DFT results

r2SCAN+rVV10 gives the etch step (*Si)GeHCl2 → *SiH + GeCl2(g) (GeCl2 leaving) on Si(111), with one H on each top Si atom (1.15 nm² cell) (remark: its k-points omit Γ, so the gap may be too wide) a highest occupied level of the slab (before the step, relative to vacuum) of -5.54 eV, a lowest unoccupied level of the slab (before the step, relative to vacuum) of -4.11 eV and a highest occupied level of the slab (after the step, with any gaseous product gone, relative to vacuum) of -5.05 eV.
transition-state theory on optB88-vdW//r2SCAN+rVV10 (no better than guessing on published processes) gives the initial uptake of HfCl4 after the inhibitor (dimethylamino)trimethylsilane (100 Pa; a full layer wherever it stays) on clean (110) surface of molybdenum in comparison with amorphous SiO2 bearing 4.1 OH per square nanometer (precursor at 10 Pa) (remark: r2SCAN+rVV10 missed its lab check on sticking probabilities; first steps on ideal surfaces, not a film's selectivity; one patch of a glass that a learned potential made; the slab has a lower form; this approach missed its lab check on selectivity; uptake on Mo(110) is rough; uptake on SiO2 may be too high) a log10 of the uptake rate on Mo(110) over that on SiO2 (150 °C) of 9.9 and a log10 of the uptake rate on Mo(110) over that on SiO2 (250 °C) of 7.6.
B2GP-PLYP-D3(BJ)//ωB97X-D3(BJ) predicts that the gas-phase ion-pair formation e⁻ + (CH2SiH3)2 → CH2SiH3⁺ (rearranged) + CH2SiH3⁻ + e⁻ (parent molecule: 1,4-disilabutane) (remark: not checked against measurements) has a thermochemical threshold energy at 0 K of 9.45 eV.
rev-vdW-DF2//r2SCAN+rVV10 predicts that tBuOH adsorbed on α-cristobalite SiO2(101) with 4.9 single silanols per nm² (coverage 0.61 per nm², intact) (remark: the same calculation in r2SCAN+rVV10 missed its lab check) has an adsorption energy (negative if bound) of -0.91 eV.
optB88-vdW//rev-vdW-DF2 predicts that the reaction CH2* → CH* + H* on Al-terminated RuAl(100) (remark: the same calculation in rev-vdW-DF2 missed its lab check) has an activation barrier from the adsorbed reactant of 1.54 eV.
RPBE//rev-vdW-DF2 predicts that the reaction 2 Co(EtCp)2(g) + 9 Al(CH3)3(g) + 47/2 H2(g) → Co2Al9(s) + 14 C2H4(g) + 27 CH4(g) (remark: this method missed its lab check, putting depositions too far uphill) has an electronic reaction energy of -21.52 eV, a reaction free energy with each gas at 1 bar (200 °C) of -21.45 eV, a reaction free energy with each gas at 1 bar (300 °C) of -22.11 eV and a reaction free energy with each gas at 1 bar (400 °C) of -22.64 eV.
rev-vdW-DF2 gives CH3C(CH3)OH(a) → CH3C(CH2)OH(a) + H(a) on the Mo(110) facet (remark: not checked against measurements) a reaction energy (each species adsorbed separately) of -0.86 eV.
ωB97M-V//ωB97X-D3(BJ) predicts that gaseous SiH2(CO) (name: carbonyldihydridosilicon) has a Si 3p share of the orbital emptied by vertical ionization of 55 %, a Si 3s share of the orbital emptied by vertical ionization of 21 %, a C 2p share of the orbital emptied by vertical ionization of 8 %, a H 1s share of the orbital emptied by vertical ionization of 7 %, a O 2p share of the orbital emptied by vertical ionization of 7 % and a root-mean-square radius of the orbital emptied by vertical ionization of 1.7 Å.